Simulation summary

crystal  system  method  remark  result
the gas-phase reaction YCl3(OH2) → YCl3 + H2O  -  ωB97M-V//PBE0-D3(BJ)  not checked against measurements  ΔH_diss(298 K) of the bond 115.6 kJ mol⁻¹; G(products) − G(reactants) at 298 K and 1 bar 80 kJ mol⁻¹; G(products) − G(reactants) at 500 K and 1 bar 55 kJ mol⁻¹; G(products) − G(reactants) at 700 K and 1 bar 30 kJ mol⁻¹
amorphous InGaZnO4  Ga atom (bonded to 4 O; 3.96 Å from the defect) at an O vacancy holding one H (charge -1; as H on metal; the missing O was bonded to 1 In and 3 Zn; nearest metals Zn at 1.7 Å, Zn at 1.9 Å, Zn at 2.6 Å, In at 3.1 Å and Ga at 3.3 Å)  r²SCAN  not checked against measurements; a learned potential made the glass; metals trap two of the electrons, and in HSE06 such forms are almost never as stable as charge +1; without the cell's charged background, about 0.2 eV higher per unit of positive charge; with the core hole its sign may differ  initial-state gallium 1s core-electron binding energy minus its mean value in the film without defects -0.30 eV; initial-state Ga 1s core-level binding energy shift relative to the same atom in the defect-free structure 0.26 eV
the gas-phase dissociative electron attachment e⁻ + SiMe2(NHSiMe3) → SiMe2⁻ + NHSiMe3  -  CCSD(T)//ωB97X-D3(BJ)  not checked against measurements  thermochemical threshold at 0 K 3.28 eV
InGaZnO4 (R3m) with Nb on 25% of the Ga sites (3.1×10²¹ cm⁻³)  crystal with Ga and Zn in separate layers, periodic array of neutral dopants, at the undoped r2SCAN lattice, site symmetry m, no spin-orbit coupling  LAK on r2SCAN geometries  the same calculation in HSE06 missed its lab check; another form is close in energy, and other methods may prefer it; dopant states pin the Fermi level, so the carrier count is an estimate  shift of the absorption onset to higher energy on filling the rigid bands of the undoped host with as many electrons 1.677 eV; rigid-band conductivity effective mass of the pure host at the same free-electron density 0.591 m_0; unscreened plasma energy of the undoped host in the rigid-band approximation at the same electron concentration 2.27 eV